1. SnZrY [Pnma, orthorhombic], nonmagnetic calculation: r2SCAN calculated band gap 0.0 eV